{"formula": "orthorhombic magnesium silicon nitride", "xc": "DFT (PBEsol)", "me* [m₀]": 0.35}
{"formula": "TiSi3O8", "sg": "No. 115", "case": "uniaxial strain ∥ [001]: -1%", "xc": "PBEsol+D3(BJ)-ATM", "remark": "doubtful", "me* [m₀]": 2.31}
{"formula": "W2Se3S", "case": "sheet", "xc": "DFT (PBE)", "me* [m₀]": 0.36}
{"formula": "InGa4P3As2", "sg": "No. 160", "xc": "AM05", "me* [m₀]": 0.07}
{"formula": "Y6ScInN8", "sg": "No. 10", "case": "+0.5% (001) biaxial strain", "xc": "DFT (PBE)", "me* [m₀]": 0.24}
{"formula": "W4S5Se3", "sg": "No. 8", "case": "under uniaxial strain of +1% in the [001] direction, other dimensions fixed", "xc": "GFN1-xTB (tight binding)", "me* [m₀]": 0.60}
{"formula": "hexagonal lithium antimonide", "xc": "DFT (r2SCAN)", "me* [m₀]": 0.29}
{"formula": "RbAlPBr", "sg": "Cc", "xc": "DFT (r2SCAN)", "remark": "doubtful", "me* [m₀]": 0.32}
{"formula": "LaBiAl2O6", "sg": "No. 155", "case": "strained +2.25% in shear between [1-100] and [0001]", "xc": "WC", "remark": "doubtful: the cells may differ in a second way, such as a distortion that only some of them made, so their differences needn't come from the stated change", "me* [m₀]": 0.33}
{"formula": "minrecordite (CaZnC2O6)", "xc": "AM05+U", "me* [m₀]": 1.00}
{"formula": "HfZrO3Te", "sg": "No. 25", "xc": "DFT (PBE)", "remark": "doubtful: it relaxed to a cell whose proportions differ from the given one's by over 8%", "me* [m₀]": 0.70}
{"formula": "Ga3AlB2N6", "sg": "No. 38", "case": "pressurized to 2 GPa", "xc": "vdW-DF-cx", "me* [m₀]": 0.32}
{"formula": "LaZrNO2", "sg": "No. 51", "xc": "DFT (PBE)", "me* [m₀]": 0.55}
{"formula": "W2Mo2S7Se", "case": "sheet, +1% biaxial strain in its plane", "xc": "GFN1-xTB (tight binding)", "me* [m₀]": 0.47}
{"formula": "AlB3P4", "sg": "No. 25", "xc": "rev-vdW-DF2", "remark": "doubtful", "me* [m₀]": 0.44}
{"formula": "Sn3S2Se4", "case": "two-dimensional crystal", "xc": "DFT (r2SCAN)", "remark": "doubtful", "me* [m₀]": 0.33}